CaMn(PO4)2 (space group P-3)
functional: r2SCAN+U
incompressibility: 71 GPa

La2RuB10 (space group Pbam)
functional: r2SCAN meta-GGA
incompressibility: 186 GPa

Ti6VSb2 (space group P-62m)
functional: r2SCAN meta-GGA
incompressibility: 114 GPa

NiPtCu6 (space group P4/mmm)
functional: r2SCAN meta-GGA
incompressibility: 184 GPa

ScCoNiP2 (space group I-4m2)
functional: r2SCAN meta-GGA
incompressibility: 170 GPa

MnFeAlS4 (space group P4122)
functional: r2SCAN meta-GGA
incompressibility: 81 GPa

NiRhIr4 (space group P4/mmm)
functional: r2SCAN meta-GGA
incompressibility: 332 GPa

Pd7GeSb2 (space group I4/mmm)
functional: r2SCAN meta-GGA
incompressibility: 146 GPa

LaNiGe2 (space group Cmcm)
functional: r2SCAN meta-GGA
incompressibility: 101 GPa

La2Pd5Zn4 (space group Fmmm)
functional: r2SCAN meta-GGA
incompressibility: 104 GPa

Mg6AgIn2 (space group P-62m)
functional: r2SCAN meta-GGA
incompressibility: 49 GPa

Ti2MnIr (space group P4/mmm)
functional: r2SCAN meta-GGA
incompressibility: 225 GPa